First-principles data

With rev-vdW-DF2, we obtain for the CF3C(O)2CHC(CF3)O* fragmentation step giving CHC(CF3)O* + CF3C(O)O* on an Rh(100) slab (remark: this method missed its lab check) an activation barrier from the adsorbed reactant of 0.61 eV.
Calculations on the reaction Ru(dmbd)(CO)3* → Ru(CH3C(CH2)C(CH2)CH2)(CO)3* + H* on Ru(10-15) precovered with 1.2 dmbd per nm² (1.69 nm² cell, dmbd: 2,3-dimethylbutadiene) with rev-vdW-DF2 (remark: this method missed its lab check on clean surfaces' barriers; an adsorbed state may be short-lived) yield an activation barrier from the adsorbed reactant of 0.76 eV.
Calculations on Ir–CH2CH bond cleavage in adsorbed Ir(CH2CH), giving Ir* + CH2CH*, on Ir(100) with r²SCAN+rVV10//rev-vdW-DF2 (remark: the same calculation in rev-vdW-DF2 missed its lab check) yield an activation barrier from the adsorbed reactant of 0.45 eV.